Calculated properties

Within r²SCAN ΔSCF on r²SCAN+rVV10 geometries, a surface Rh atom (bonded to 9 Rh, and to Br of the adsorbate; level with the adsorbate-free surface's top heavy atom; one of 4 alike) beside intact adsorbed TiBr4 on Rh(111) (clean surface) (areal coverage of 1.01 per square nanometer) (remark: its lab check passed, but had no case like this; partly dissociated, with a bond stretched by over 18%) is found to have a BE(Rh 3d5/2) relative to the Fermi edge with single-line experimental calibration of 306.84 eV, a Rh 3d5/2 core-level shift with respect to the substrate line of -0.38 eV, a Rh 3d5/2 XPS shift due to initial-state effects, measured from the substrate's own peak of -0.45 eV and a ΔBE_final(Rh 3d5/2) vs. substrate peak of 0.07 eV.